At the r²SCAN level, SrRh₂Si₂ (I4/mmm, tetragonal) (no spin) shows a ρ of 6.46 g/cm3, an atomization energy per atom of 5.39 eV/atom and a total DOS at the Fermi energy of 0.26 per eV per atom.
According to r²SCAN, Mg₃Pt₅O₁₂ (Pmmm, orthorhombic) (no spin) has a ρ of 9.24 g/cm3 and an atomization energy per atom of 4.68 eV/atom.
At the r²SCAN level, Au₂Be (I4/mmm, tetragonal) shows a ρ of 15.52 g/cm3, a signed distance to the hull of all other phases (positive above) of -7 meV per atom and a total DOS at the Fermi energy of 0.24 per eV per atom.
According to PBE, Mn₂B (I4/mcm, tetragonal) has a ρ of 7.55 g/cm3, a signed distance to the hull of all other phases (positive above) of 5 meV per atom, an atomization energy per atom of 5.08 eV/atom and a total DOS at the Fermi energy of 0.60 per eV per atom. When Mn2B (I4/mcm) is measured, the density is 7.2 g/cm³ (CuAl2 type, directly measured, not X-ray, direct density measurement).
At the PBE level, KTaB₂O₆ (Pmn2₁, orthorhombic) shows a ρ of 3.97 g/cm3 and an atomization energy per atom of 6.60 eV/atom.
According to r²SCAN, Pa (Fm3̄m, cubic) has a ρ of 15.28 g/cm3, a signed distance to the hull of all other phases (positive above) of 32 meV per atom, an atomization energy per atom of 6.34 eV/atom and a total DOS at the Fermi energy of 1.51 per eV per atom. Experimentally, Pa (I4/mmm) has a cohesive energy of 607 kJ/mol, or 6.29 eV per atom (atomisation enthalpy at 298 K). Experimentally, Pa (body-centred tetragonal, I4/mmm) has a density of 15.37 g/cm³ (293 K, X-ray).
According to PBE, RbCdBr₃ (Pnma, orthorhombic) has a ρ of 4.30 g/cm3, a signed distance to the hull of all other phases (positive above) of 1 meV per atom and an atomization energy per atom of 2.38 eV/atom. Experiment gives it a density of 4.68 g/cm³ (NH4CdCl3 type).
At the r²SCAN+U+rVV10 level, VTcBr₂Cl₄ (C2, monoclinic) shows a ρ of 3.83 g/cm3.
At the PBE level, ScFe₂Co₂B₄ (P4₂mc, tetragonal) shows a ρ of 6.30 g/cm3, a signed distance to the hull of all other phases (positive above) of 24 meV per atom, an atomization energy per atom of 5.93 eV/atom and a total DOS at the Fermi energy of 0.51 per eV per atom.
According to r²SCAN+rVV10, BaSnSiS₄ (P2₁, monoclinic) has a ρ of 3.88 g/cm3, a signed distance to the hull of all other phases (positive above) of 12 meV per atom and an atomization energy per atom of 4.53 eV/atom.
According to r²SCAN, Cs2HgTcBr6 (Fm-3m) has a ρ of 4.63 g/cm3, a signed distance to the hull of all other phases (positive above) of 64 meV per atom and an atomization energy per atom of 2.77 eV/atom.
According to PBE, LiOsAlSi (F4̄3m, cubic) has a ρ of 7.98 g/cm3, an atomization energy per atom of 4.81 eV/atom and a total DOS at the Fermi energy of 0.59 per eV per atom.